| compound | space group | system | theory | result |
|---|---|---|---|---|
| CsRbCdSnTe$_{4}$ | Fdd2, #43 | - | r2SCAN+rVV10 | Debye mean of the sound speeds 1.17 km/s; highest sound speed in any direction 2.44 km/s; lowest sound speed in any direction 0.88 km/s; acoustic impedance of a polycrystal 10.1 MRayl; least lattice thermal conductivity at 300 K by Cahill's model 0.19 W/(m K) |
| CsNbO2F2 | Pc | (010) surface | DFT-PBEsol | ionization potential 4.27 eV |
| C15 GdCo$_{2}$ | - | (311) surface | DFT-r2SCAN | surface energy 1.45 J/m² |
| Bi$_{2}$Se$_{2}$S | Pnma, #62 | - | HSE06+D3 | volume 25.4 Å³ per atom |
| HgCd$_{2}$BeTe$_{4}$ | I-42m, #121 | - | r2SCAN+rVV10 | net moment 0.00 μB per atom |
| TlCuO | I4/mmm, #139 | - | r2SCAN+U | density 8.34 g/cm³ |
| NbTeS$_{4}$ | P2$_{1}$/c, #14 | - | vdW-DF3-opt2 | volume 23.1 Å³ per atom |
| In$_{2}$GaAlSiTe$_{4}$ | P-3m1, #164 | - | r2SCAN+rVV10 | bulk modulus 27 GPa |
| YBiCl6 | R3 | - | DFT-PBEsol | shear modulus 2 GPa; Young's modulus 6 GPa |
| InGaSe2 | R3m | - | HSE06+D3 | volume 25.9 Å³ per atom |
| VSiO$_{3}$ | R-3, #148 | temperature: 300 | r2SCAN+U | share of the heat-carrying phonons' scattering that is by four-phonon collisions at 300 K by the Boltzmann equation in r2SCAN+U 1.6 %; free path beyond which half of the heat is carried at 300 K by the Boltzmann equation in r2SCAN+U 78.2 nm |
| Ba$_{2}$AuP | Cmcm, #63 | - | derived from AMSET without the carriers' screening of phonons (r2SCAN's bands fitted to HSE06's, with spin-orbit coupling), and from the phonons' Boltzmann equation (r2SCAN+rVV10) | peak figure of merit with holes at 600 K for the lattice scaled from 300 K 1.45 |